Calculated properties

## reduced-density amorphous InGaZnO4 (ρ = 5.24 g cm⁻³), O atom (bonded to 3 In; 4.00 Å from the defect) at interstitial H (charge +1; as a hydroxyl; nearest metals Ga at 2.5 Å, Zn at 2.5 Å, Zn at 2.9 Å, In at 3.1 Å and In at 3.4 Å)
HSE06 on r2SCAN geometries results
remark: such values missed their lab check; a learned potential made the glass; the sign means little, as η is near 1
nuclear quadrupole coupling constant C_Q of ¹⁷O: -5.19 MHz